Computed values

At the r²SCAN level, a N antisite on the Si site (N_Si) in beta-trisilicon tetranitride (in the q = -1 charge state) shows a Bader charge on a single N atom at 3.6 Å from the defect centre of -2.31 e.